Simulation summary

Calculations on In3AlSbAs3 in Pmm2 (at 2 GPa) with CAM-B3LYP yield a theoretical band-gap energy of 2.89 eV.

With HSE, we obtain for Cd2SnO4 in C2/m (remark: without LO-TO splitting) an ω_max(Γ) of 665 1/cm.

Calculations on GeTe2 in Pbcn with GGA-PBEsol yield an E_form of 0.04 eV atom⁻¹.

Calculations on Cs2Al2N2S in C2/m with r²SCAN yield a volume per atom of 20.8 Å³/atom.

With GGA-PBEsol, we obtain for FrGaTe2 in P6_3/mmc an E_form of -0.42 eV atom⁻¹.

Calculations on CsRbAuBi in Ama2 with PET-OMAD-S (machine-learned potential) (remark: without LO-TO splitting) yield an ω_max(Γ) of 151 1/cm.

Calculations on K2CdThS4 in P2/m with PET-MAD-S 1.6+D3(BJ) (machine-learned potential) yield a compression modulus of 46 GPa.

With mBEEF, we obtain for LiAuH2 in R-3m (uniaxial strain ∥ [0001]: +1.5%) an E_strain of -0.172 meV per atom and an applied uniaxial stress (σ > 0 for tension) of 1.072 GPa.

Calculations on Co4Mn3Fe in Im-3m with GGA-PBEsol yield an energy of mixing ΔE_mix (reference states: CoFe and CoMn, both in space group Pm-3m) of 1.683 meV per atom, a Voigt-Reuss-Hill Poisson ratio ν_VRH of 0.281, a polycrystalline longitudinal elastic wave velocity vl of 6.633 km s⁻¹, a polycrystalline transverse sound velocity of 3.662 km s⁻¹ and a θD from the mean sound velocity of 544.5 K.

With MACE-MPA-0 (machine-learned potential), we obtain for ZrNbCN in P4/mmm an E_form of -1.14 eV atom⁻¹.

With r²SCAN, we obtain for LaLuNiCu in Amm2 a volume per atom of 21.4 Å³/atom.

Calculations on La2Al3C in Imm2 with MS0 yield a density of states N(E) averaged over approximately EF ± 0.2 eV of 0.539 states/eV per atom.

With r²SCAN, we obtain for LaAl2Si2 in P-3m1 ((0001) biaxial strain, ε = +3%) a volume per atom of 22.6 Å³/atom.

With LDA, we obtain for CaCuPtSi2 in I-4m2 a theoretical band-gap energy of 0.00 eV.

With MACE-MPA-0 (machine-learned potential), we obtain for CsLaSe2O8 in P-3m1 a volume per atom of 22.6 Å³/atom.

With vdW-DF2, we obtain for MgLaAu2Zn2 in P-3m1 a volume per atom of 22.9 Å³/atom.